DFT results

Q: What does rev-vdW-DF2//r2SCAN+rVV10 give for the etch step *Ge + *OH + HCl(g) → *Ge-Cl + H2O(g) (HCl turning OH into H2O; once the site has reacted with 1 HCl) on GeO2(110) (rutile, P4_2/mnm, clean surface) (computational cell spanning 1.07 nm² in the surface plane) (remark: not checked against measurements; a better way to the gas may need less; sensitive to the slab's thickness)?
A: The desorption energy of the gaseous product is 2.01 eV.

Q: What does rev-vdW-DF2//r2SCAN+rVV10 give for the etch step (*N)2(*NH)Si(NH2) + HF(g) + H2O(g) → (*N)(*NH)SiF(NH2) + *NH + H2O(g) (HF breaking the Si-N back bond (to *N), with H2O as the proton's relay) on β-Si3N4(0001) passivated by 6.0 NH2 and 6.0 NH per nm² (simulation cell with a 1.50 nm² cross-section parallel to the surface) (remark: not checked against measurements; a better way to the gas may need less)?
A: The desorption energy of the gaseous product is 0.53 eV.